Computed values

LaRhAsF (P4/nmm) / GGA-PBEsol (remark: doubtful: the average over energy may be far from the value at the Fermi level itself, and can even change the other way) / average DOS within approximately ±0.2 eV of the Fermi level 0.431 states/eV per atom
(11-20)-oriented Pt<sub>2</sub>NiSi<sub>4</sub> surface (R-3m), 5.7 Å film / GGA-PBEsol / average DOS within approximately ±0.2 eV of the Fermi level 0.410 states/eV per atom
Fe<sub>2</sub>Al (I4/mmm) / N12 / average DOS within approximately ±0.2 eV of the Fermi level 0.848 states/eV per atom / average electron speed at the Fermi level 2.914 10⁵ m/s / electron spin polarization in an energy window around E<sub>F</sub> -42.73 % / maximum local spin moment 2.091 μB
Hf4SbAs2P (P-6m2) / GGA-PBEsol / average DOS within approximately ±0.2 eV of the Fermi level 0.234 states/eV per atom / G<sub>VRH</sub> 69.01 GPa / isotropic Young's modulus in the Voigt–Reuss–Hill (VRH) scheme 176.5 GPa / elastic modulus C<sub>11</sub> 185.2 GPa / elastic modulus C<sub>12</sub> 94.80 GPa / elastic modulus C<sub>13</sub> 107.7 GPa